Calculated properties

## amorphous InGaZnO₄ with a low mass density of 4.75 g cm⁻³, O atom (of a hydroxyl; neighbours Zn at 2.12 Å (which has 3 O), In at 2.18 Å (5 O), In at 2.32 Å (5 O); H at 0.967 Å; 0.97 Å from the defect) at interstitial H (charge -1; as a hydroxyl; nearest metals In at 2.5 Å, Zn at 2.6 Å, In at 2.8 Å, Zn at 2.8 Å and Zn at 2.8 Å)
LAK on r2SCAN geometries results
remark: such values missed their lab check; a learned potential made the glass; metals trap two of the electrons, and in HSE06 such forms are almost never as stable as charge +1; includes a lasting rearrangement of the glass
nuclear quadrupole coupling constant C_Q of ¹⁷O: -6.80 MHz
η (EFG): 0.14